Simulation summary

r2SCAN+rVV10 run on YC (space group P2₁/c) finished: mean atomic volume = 17 Å³ per atom
r2SCAN+U run on Fe2IrO6 (space group P-31m) finished: total magnetic moment per atom = 0.8 μB per atom
r2SCAN run on Hf₂O₃ (space group P-4m2) finished: mean atomic volume = 11 Å³ per atom
the RPA on formation and cohesion (on r2SCAN's orbitals) run on MoTiN₂ (space group P6₃/mmc) (remark: from hcp Ti) finished: random-phase-approximation (RPA) formation energy = -0.91 eV per atom
HSE06 run on AgSnTe2 (space group Pmmn) finished: calculated band gap Eg = 0.0 eV
r2SCAN+rVV10 run on Sr₄Sb₂Te (space group I-42d) finished: mean atomic volume = 35 Å³ per atom
r2SCAN run on InAl3N4 (space group P21) finished: mean atomic volume = 12 Å³ per atom
r2SCAN+U run on CrNa₄F₆ (space group P4/mmm) finished: total magnetic moment per atom = 0.0 μB per atom
r2SCAN run on MgCuZn3 (space group P31) finished: E_form = -0.1 eV per atom
r2SCAN run on Rb₄NaGeO₃N₂H₃ (space group P-1) finished: elastic shear modulus = 10 GPa, E = 27 GPa
r2SCAN run on GaGe3N5 (space group Pm) finished: mass density = 5.44 g/cc, E_hull (compound itself excluded from the hull) = 41 meV atom⁻¹, E_coh per atom = 4.50 eV per atom
r2SCAN run on GeTcO₄ (space group P2₁/c) finished: mass density = 6.42 g/cc, E_hull (compound itself excluded from the hull) = 12 meV atom⁻¹, E_coh per atom = 5.31 eV per atom